formula  symmetry  theory  bulk modulus [GPa]
Ca2MnGaS5  Cmc2_1, No. 36  r2SCAN  51